| compound | space group | method | density of states within about 0.4 eV of the Fermi energy [states/eV per atom] |
|---|---|---|---|
| NbMoN2 | Pmm2 | r2SCAN+D3(BJ)-ATM | 0.385 |